First-principles data

Compound & Symmetry & System & Method & Density of states N(E) averaged over approximately EF ± 0.4 eV [states/eV per atom] \\
\hline
Ag14GaSn & Amm2 & neutral vacant Ag site (site 4 of 7), calculated in a cell of 32 atoms & rMS-RPBEl & 0.289 \\